First-principles data

compound; symmetry; functional; remark; result
Ti2NbIn; Cmmm; HISS; -; density of states within about 0.4 eV of the Fermi level 0.680 states/eV per atom
MnRh₂Al₃; P4/mmm, tetragonal; GGA-PBEsol; -; "density of states within about 0.4 eV of the Fermi level 0.470 states/eV per atom; spin polarisation near the Fermi level -49.83 %; largest spin moment on one atom 1.738 μB"
Cd₆S₃SeTe₂; C2/m, monoclinic; LDA; -; density of states within about 0.4 eV of the Fermi level 0.228 states/eV per atom
NbV3Ni4; I4mm; GGA-PBEsol; -; "density of states within about 0.4 eV of the Fermi level 0.915 states/eV per atom; shear modulus (Hill average) 54.04 GPa; Young's modulus (Hill average) 149.8 GPa; highest zone-centre vibration of the computed cell 299.8 cm⁻¹; energy of mixing from NbNi and VNi in the P4/nmm structure 24.24 meV/atom; Poisson's ratio (Hill average) 0.386"
SnSi4C; Cm; r²SCAN-L; -; density of states within about 0.4 eV of the Fermi level 0.192 states/eV per atom
Nb₂Te; P4/nmm, tetragonal; optB88-vdW; -; density of states within about 0.4 eV of the Fermi level 0.680 states/eV per atom
V₃Co₆Zn₂Ga; Immm, orthorhombic; GGA-PBEsol; -; "density of states within about 0.4 eV of the Fermi level 0.782 states/eV per atom; spin polarisation near the Fermi level 41.86 %; shear modulus (Hill average) 79.95 GPa; Young's modulus (Hill average) 214.3 GPa; highest zone-centre vibration of the computed cell 283.2 cm⁻¹; largest spin moment on one atom 0.727 μB"
ScHfNi₂; Cmmm, orthorhombic; LDA; -; density of states within about 0.4 eV of the Fermi level 0.854 states/eV per atom
ordered PdAl₀.₅Ga₀.₅; P4/mmm, tetragonal; HSE06; -; "density of states within about 0.4 eV of the Fermi level 0.266 states/eV per atom; highest zone-centre vibration of the computed cell 259.5 cm⁻¹"
cobalt cyanamide; P6₃/mmc, hexagonal; LDA; -; density of states within about 0.4 eV of the Fermi level 0.494 states/eV per atom
ordered Pd₂Si₀.₇₅Ge₀.₂₅; I4mm, tetragonal; GGA-PBEsol; -; "density of states within about 0.4 eV of the Fermi level 0.190 states/eV per atom; shear modulus (Hill average) 55.34 GPa; Young's modulus (Hill average) 151.0 GPa; highest zone-centre vibration of the computed cell 428.4 cm⁻¹; energy of mixing from Pd2Si and Pd2Ge in the P4/nmm structure 2.434 meV/atom; Poisson's ratio (Hill average) 0.364"
YScAu2Ga2; C2/m; r²SCAN+D3(BJ)-ATM; -; density of states within about 0.4 eV of the Fermi level 0.399 states/eV per atom
Co₃NiAl₈; Pm3̄m, cubic; r²SCAN; -; "density of states within about 0.4 eV of the Fermi level 0.558 states/eV per atom; highest zone-centre vibration of the computed cell 341.0 cm⁻¹; energy of mixing from CoAl2 and NiAl2 in the Fm-3m structure -0.006 meV/atom"
Ag2InO4; I41/a; r²SCAN; -; density of states within about 0.4 eV of the Fermi level 0.470 states/eV per atom
Ag₆CuNiIn₄; Cm, monoclinic; HSE06; doubtful; density of states within about 0.4 eV of the Fermi level 0.246 states/eV per atom
ordered Ba₀.₂₅Sr₀.₇₅ZnIn; Pm, monoclinic; BLYP; -; density of states within about 0.4 eV of the Fermi level 0.568 states/eV per atom